| formula | symmetry | case | method | remark | Q (V_Zr mechanism, equilibrium, Zr-rich, from the most stable site) [eV] | activation energy for Zr-vacancy-mediated diffusion at equilibrium under C-rich conditions, referenced to the most stable site [eV] |
|---|---|---|---|---|---|---|
| ZrC (zirconium(IV) carbide) | #225 | solute Co atoms, chemical-potential range limited by precipitation of the pure elements or by vacancies forming spontaneously, without other compounds as competing phases | PBEsol on r2SCAN geometries | the same calculation in r2SCAN missed its lab check; this route is in doubt | 10.50 | 8.23 |